Simulation summary

- Cu2TlGaSe4 [I-42m]: PBEsol ΔE_f -0.33 eV/atom
- hexagonal CaPt3Al2 [P6/mmm]: PBEsol volume per atom 17.4 A^3/atom
- rhombohedral PbSnS2 [R-3m]: HSE06 calculated minimum direct band gap 0.218 eV
- Ca4Mg2SSe5 [C2/m]: r2SCAN ρ 3.692 g/cm³, mean distance to the closest neighbouring atom 2.795 angstrom, lattice parameter along the a axis 7.087 angstrom, b 12.16 angstrom, unit-cell edge length c 7.085 angstrom, lattice angle β of the conventional cell 110.5 °
- rhombohedral Sn7Se5Te2 [R-3m], applied [11-20]–[0001] shear of +2.25%: r2SCAN (remark: without LO-TO splitting) top zone-centre optical mode 153 1/cm
- rhombohedral ordered In0.5Al0.5Te [R-3m]: LDA (VWN) density of electronic states g(E) within roughly 0.2 eV on either side of the Fermi level 0.282 states/eV per atom, average band velocity magnitude at E_F 6.842 10⁵ m/s
- Au2Bi2O2SSe [P4mm]: rev-vdW-DF2 (remark: doubtful: it includes the strain energy of another functional's geometry) ΔE_f -0.63 eV/atom
- hexagonal GdCo3Pt2 [P6/mmm]: PBEsol ρ 13.11 g/cm³, mean distance to the closest neighbouring atom 2.587 angstrom, average nearest-neighbor distance around Co (CN = 8) 2.532 angstrom
- tetragonal NbTiC [P4/nmm]: PBEsol Hill-averaged Poisson ratio 0.269, polycrystalline longitudinal sound velocity 7.466 km s⁻¹, v_t (polycrystal) 4.199 km s⁻¹, elastic-constant Debye temperature T_D 587.2 K
- monoclinic Na2Ag2ThS4 [C2/m]: r2SCAN+D4 hole effective mass (harmonic mean over directions) 0.865 m₀
- tetragonal B2PAs [P-4m2], under biaxial strain of +1.5% in the (100) plane, other dimensions fixed: PET-OMat-S (machine-learned potential) E_strained − E_unstrained 6.547 meV/atom, average of the two in-plane principal stresses (tension taken as positive) 5.277 GPa
- monoclinic In2CuGa3O6 [C2/m], -3% equibiaxial strain in (001): MACE-MPA-0 (machine-learned potential) lowest q = 0 optical phonon frequency ν_opt (minus sign if imaginary) 61.48 1/cm
- cubic ordered Cd0.75Hg0.25S [P-43m]: HSE06 calculated electronic band gap 1.63 eV
- rhombohedral La3Se2SF3 [R32], in the Y3Se2SF3 lattice: r2SCAN calculated electronic band gap 1.47 eV
- tetragonal La2IrAg [P4/mmm]: HSE06 ΔE_f -0.45 eV/atom
- monoclinic V3GaO8 [Cm], -3.6% strain along [010], no Poisson relaxation: r2SCAN+D3(BJ) net spin moment 0.17 Bohr magnetons per atom